{"formula": "orthorhombic Sr2HfTe4", "sg": "Pbam", "case": "(010) face, 6.6 Å film", "xc": "TASK", "electron affinity [eV]": 2.96}
{"formula": "Zn6S5Se", "sg": "R3", "xc": "SOGGA11-X", "calculated band gap [eV]": 5.06}
{"formula": "KGeNO", "sg": "Pca21", "case": "(100) surface, 14.4 Å film", "xc": "DFT (LDA)", "remark": "doubtful: it includes the strain energy of another functional's geometry", "surface energy [J/m²]": 1.01}
{"formula": "hexagonal Ti2CuAl3", "sg": "P6_3/mmc", "case": "neutral Ti_Al, 36-atom cell", "xc": "PBEsol+DMFT", "largest lasting moment of a d shell in the paramagnet [μB]": 0.439, "largest instantaneous moment of a d shell [μB]": 1.697}
{"formula": "ZrI3", "sg": "P-31m", "case": "neutral N interstitial, 24-atom cell", "xc": "r2SCAN+D3(BJ)", "largest shift of a host atom [Å]": 1.472}
{"formula": "monoclinic Hf2TiCrC4", "sg": "C2/m", "xc": "DFT-r2SCAN", "volume [Å³ per atom]": 11.0}
{"formula": "VPtSe3Te", "case": "I_Se (site 3 of 3) in a sheet, 5.56% I", "xc": "DFT-PBEsol", "density of states within about 0.4 eV of the Fermi level [states/eV per atom]": 0.465, "spin polarisation near the Fermi level [%]": 17.46, "net spin moment of the cell [μB]": 3.763, "largest spin moment on one atom [μB]": 0.699}
{"formula": "hexagonal TaFeGe", "sg": "P-62m", "case": "Al_Ge (next to 6 Fe and 3 Ta), 11.1% Al", "xc": "DFT-r2SCAN", "remark": "doubtful: the cells may be in different spin or electronic states, so their differences needn't come from the stated change", "density of states within about 0.4 eV of the Fermi level [states/eV per atom]": 0.451, "net spin moment of the cell [μB]": 14.1}
{"formula": "Sc2HfNiCu2Al3", "sg": "Amm2", "case": "(010) surface, 12.0 Å film", "xc": "HISS", "remark": "doubtful: it includes the strain energy of another functional's geometry", "surface energy [J/m²]": 1.86}
{"formula": "triclinic Zr2IrP", "sg": "P-1", "case": "Nb_Zr (next to 3 Ir and 4 P), 1 in 16", "xc": "PET-OMat-S (machine-learned potential)", "substitution energy [eV]": 1.07}
{"formula": "Pt2PdAl", "sg": "Fmmm", "xc": "r2SCAN+rVV10+SOC", "density of states within about 0.4 eV of the Fermi level [states/eV per atom]": 0.533}
{"formula": "cubic YScAgCu", "sg": "F-43m", "case": "(110) face, 7.2 Å film", "xc": "HSE12", "calculated band gap [eV]": 0.00}
{"formula": "monoclinic Ca6O5F", "sg": "C2/m", "case": "(010) face, 10.1 Å film", "xc": "r2SCAN+D3(BJ)", "density of states within about 0.2 eV of the Fermi level [states/eV per atom]": 0.180}
{"formula": "rhombohedral SnSb2Te4", "sg": "R-3m", "case": "Ti_Sn, 1 in 4", "xc": "LDA+U", "remark": "doubtful: the moment doesn't fit the electron count, so bands are partly filled on this k-mesh", "net spin moment of the cell [μB]": 1.597, "largest spin moment on one atom [μB]": 1.085}
{"formula": "tetragonal Sr2AgGa", "sg": "P4/mmm", "case": "(110) face, 10.8 Å film", "xc": "AM05", "work function [eV]": 1.66}
{"formula": "hexagonal NbMnAs", "sg": "P-62m", "case": "neutral Mn_As (next to 3 Mn and 6 Nb), 27-atom cell", "xc": "DFT-HSE06", "remark": "not the ground state; doubtful: the cells may be in different spin or electronic states, so their differences needn't come from the stated change", "density of states within about 0.4 eV of the Fermi level [states/eV per atom]": 0.442, "spin polarisation near the Fermi level [%]": 5.20, "net spin moment of the cell [μB]": 36.68}
{"formula": "HfMo2O8", "sg": "P-3m1", "case": "sheet, 1 layer", "xc": "LAK", "remark": "doubtful", "hole mass (harmonic mean over directions) [m_e]": 5.904}
{"formula": "trigonal HfPd3Te7Se", "sg": "P3m1", "case": "Pt_Pd (site 3 of 3), 1 in 9", "xc": "rVV10", "substitution energy [eV]": -0.22}
{"formula": "Ti6CSb2", "sg": "P-62m", "case": "B substituting for C, 1 in 6", "xc": "SOGGA", "remark": "doubtful: it includes the strain energy of another functional's geometry", "substitution energy [eV]": -0.63}
{"formula": "trigonal CsRbCd2Sb2", "sg": "P-3m1", "case": "Ge_Sb, 1 in 8", "xc": "PET-OMat-S (machine-learned potential)", "substitution energy [eV]": 1.28}
{"formula": "BiSb2Au3F18", "sg": "Immm", "xc": "DFT-PBEsol", "remark": "doubtful: the cell and its end members may not have kept one structure", "energy of mixing from SbAuF6 and BiAuF6 in the Fm-3m structure [meV/atom]": -22.76}
{"formula": "monoclinic Y2Sc3GaN6", "sg": "C2/m", "xc": "DFT-HSE06", "formation energy [eV per atom]": -1.57}
{"formula": "Y8SiSe3S4", "sg": "R-3m", "case": "I substituting for Se, 1 in 6", "xc": "DFT (LDA)", "remark": "doubtful: it includes the strain energy of another functional's geometry", "substitution energy [eV]": 1.92}
{"formula": "monoclinic MgZnSi2O6", "sg": "C2/c", "case": "(110) face, 12.9 Å film", "xc": "DFT-PBEsol", "ionization potential [eV]": 6.99}